Calculated properties

(001) F6 Pb2 Sr1 surface in Immm, 12.4 Å thick; rev-vdW-DF2; computed smallest valence-to-conduction band gap at the same k-point 4.653 eV